{"formula": "orthorhombic CrNi2B4", "sg": "Immm", "xc": "DFT-r2SCAN", "Ni quadrupolar coupling constant CQ (absolute value) [MHz]": 16.3, "max. NQR freq. (Ni) [MHz]": 8.42}
{"formula": "monoclinic Na2SrOsO6", "sg": "P21/c", "xc": "DFT-r2SCAN", "Sr quadrupolar coupling constant CQ (absolute value) [MHz]": 48.4, "max. NQR freq. (Sr) [MHz]": 7.77}
{"formula": "tetragonal BaNiAgP", "sg": "P4/nmm", "xc": "DFT-r2SCAN", "Ni quadrupolar coupling constant CQ (absolute value) [MHz]": 3.64, "max. NQR freq. (Ni) [MHz]": 1.82, "EFG Vzz (Ag) [×10²¹ V/m²]": 13.1, "silver electric field gradient (EFG) asymmetry parameter": 0.00, "EFG Vzz (P) [×10²¹ V/m²]": 0.43, "phosphorus electric field gradient (EFG) asymmetry parameter": 0.00}
{"formula": "tetragonal CaNi9Zn2", "sg": "P4/mbm", "xc": "DFT-r2SCAN", "Zn quadrupolar coupling constant CQ (absolute value) [MHz]": 3.43, "max. NQR freq. (Zn) [MHz]": 0.939}
{"formula": "monoclinic ZnNiAs2O7", "sg": "P21/c", "xc": "r2SCAN+U", "Ni quadrupolar coupling constant CQ (absolute value) [MHz]": 26.2, "max. NQR freq. (Ni) [MHz]": 13.3}
{"formula": "monoclinic Sc2MgAu6", "sg": "C2/m", "xc": "DFT-r2SCAN", "Mg quadrupolar coupling constant CQ (absolute value) [MHz]": 1.72, "max. NQR freq. (Mg) [MHz]": 0.465}
{"formula": "orthorhombic Sc4InBiO", "sg": "Cmcm", "xc": "DFT-r2SCAN", "Bi quadrupolar coupling constant CQ (absolute value) [MHz]": 47.0, "max. NQR freq. (Bi) [MHz]": 7.81, "EFG Vzz (O) [×10²¹ V/m²]": 2.99, "oxygen electric field gradient (EFG) asymmetry parameter": 0.00, "O quadrupolar coupling constant CQ (absolute value) [MHz]": 1.85, "max. NQR freq. (O) [MHz]": 0.556}
{"formula": "rhombohedral lanthanum oxide", "sg": "R-3c", "xc": "DFT-r2SCAN", "O quadrupolar coupling constant CQ (absolute value) [MHz]": 0.670, "max. NQR freq. (O) [MHz]": 0.181}
{"formula": "CaCr(CO3)2", "sg": "P-1", "xc": "r2SCAN+U", "Cr quadrupolar coupling constant CQ (absolute value) [MHz]": 15.4, "max. NQR freq. (Cr) [MHz]": 7.73, "EFG Vzz (C) [×10²¹ V/m²]": 2.90, "carbon electric field gradient (EFG) asymmetry parameter": 0.24}
{"formula": "monoclinic Na2Cr2SnS6", "sg": "C2/m", "xc": "DFT-r2SCAN", "Cr quadrupolar coupling constant CQ (absolute value) [MHz]": 1.50, "max. NQR freq. (Cr) [MHz]": 0.755, "EFG Vzz (Sn) [×10²¹ V/m²]": -4.51, "tin electric field gradient (EFG) asymmetry parameter": 0.36}
{"formula": "AlSbO4", "sg": "Cmmm", "xc": "DFT-r2SCAN", "Sb quadrupolar coupling constant CQ (absolute value) [MHz]": 138, "max. NQR freq. (Sb) [MHz]": 38.1}
{"formula": "monoclinic Bi2ZnNiO6", "sg": "P21/c", "xc": "r2SCAN+U", "Zn quadrupolar coupling constant CQ (absolute value) [MHz]": 9.61, "max. NQR freq. (Zn) [MHz]": 2.78, "EFG Vzz (Ni) [×10²¹ V/m²]": 1.88, "nickel electric field gradient (EFG) asymmetry parameter": 0.47, "Ni quadrupolar coupling constant CQ (absolute value) [MHz]": 7.37, "max. NQR freq. (Ni) [MHz]": 3.82}
{"formula": "monoclinic VSbS4", "sg": "C2/m", "xc": "r2SCAN+rVV10", "Sb quadrupolar coupling constant CQ (absolute value) [MHz]": 44.3, "max. NQR freq. (Sb) [MHz]": 12.5}
{"formula": "V4GaAl", "sg": "P4/mmm", "xc": "DFT-r2SCAN", "Al quadrupolar coupling constant CQ (absolute value) [MHz]": 6.61, "max. NQR freq. (Al) [MHz]": 1.98}
{"formula": "tetragonal Ca4Sb2N", "sg": "I4/mmm", "xc": "r2SCAN+rVV10", "N quadrupolar coupling constant CQ (absolute value) [MHz]": 0.671, "max. NQR freq. (N) [MHz]": 0.503}
{"formula": "Mg2PdBi", "sg": "P4/mmm", "xc": "DFT-r2SCAN", "Pd quadrupolar coupling constant CQ (absolute value) [MHz]": 58.0, "max. NQR freq. (Pd) [MHz]": 17.4, "EFG Vzz (Bi) [×10²¹ V/m²]": -18.7, "bismuth electric field gradient (EFG) asymmetry parameter": 0.00, "Bi quadrupolar coupling constant CQ (absolute value) [MHz]": 191, "max. NQR freq. (Bi) [MHz]": 31.8}
{"formula": "tetragonal LaCo2B2", "sg": "I4/mmm", "xc": "DFT-r2SCAN", "Co quadrupolar coupling constant CQ (absolute value) [MHz]": 18.0, "max. NQR freq. (Co) [MHz]": 3.86, "EFG Vzz (B) [×10²¹ V/m²]": 0.88, "boron electric field gradient (EFG) asymmetry parameter": 0.00, "B quadrupolar coupling constant CQ (absolute value) [MHz]": 0.861, "max. NQR freq. (B) [MHz]": 0.430}
{"formula": "Pd3Au3Ga2", "sg": "P-62m", "xc": "DFT-r2SCAN", "Ga quadrupolar coupling constant CQ (absolute value) [MHz]": 18.4, "max. NQR freq. (Ga) [MHz]": 9.21}
{"formula": "monoclinic VPd2Pt4", "sg": "C2/m", "xc": "DFT-r2SCAN", "Pd quadrupolar coupling constant CQ (absolute value) [MHz]": 57.9, "max. NQR freq. (Pd) [MHz]": 15.9}
{"formula": "orthorhombic CaMgAuAl", "sg": "Amm2", "xc": "DFT-r2SCAN", "Al quadrupolar coupling constant CQ (absolute value) [MHz]": 4.61, "max. NQR freq. (Al) [MHz]": 1.30}
{"formula": "tetragonal LaMnAgGe2", "sg": "I-4m2", "xc": "DFT-r2SCAN", "Ge quadrupolar coupling constant CQ (absolute value) [MHz]": 41.8, "max. NQR freq. (Ge) [MHz]": 6.67}
{"formula": "monoclinic bismuth antimonate", "sg": "P21/c", "xc": "DFT-r2SCAN", "Sb quadrupolar coupling constant CQ (absolute value) [MHz]": 222, "max. NQR freq. (Sb) [MHz]": 66.3}
{"formula": "hexagonal ZrFe3Ge2", "sg": "P63/mmc", "xc": "DFT-r2SCAN", "Ge quadrupolar coupling constant CQ (absolute value) [MHz]": 17.5, "max. NQR freq. (Ge) [MHz]": 2.92}
{"formula": "monoclinic ZnGa4Al", "sg": "C2/c", "xc": "DFT-r2SCAN", "Al quadrupolar coupling constant CQ (absolute value) [MHz]": 3.63, "max. NQR freq. (Al) [MHz]": 1.04}